r2SCAN gives tetragonal Ca2Pt3GaAl4 (P-4m2, tetragonal) an interband ε2 (3 eV) of 4.9 and an interband ε2 (5 eV) of 6.4.